Computed values

GaBN2 (C2/m)
functional: r2SCAN+rVV10
average of the 3 shortest interatomic distances from the Ga site: 1.805 angstrom

Sr4Ga2Ge2BiAs (Pm)
functional: GGA-PBEsol
average of the 3 shortest interatomic distances from the Ga site: 2.532 angstrom